Calculated properties

VK2Br2F4 (Fmmm, No. 69) by r²SCAN+U → average spin moment per V atom including induced moments 1 μB